DFT results

formula & space group & system & functional & result \\
\hline
cubic Sb4SiS8 & F-43m, #216 & - & MN15-L & median photon energy hν for optical transitions 4.437 eV \\
D022 VAl3 & I4/mmm & W substituting for Al (site 2 of 2), 3.7% W & rMS-RPBEl & density of electronic states g(E) within roughly 0.4 eV on either side of the Fermi level 0.395 states/eV per atom \\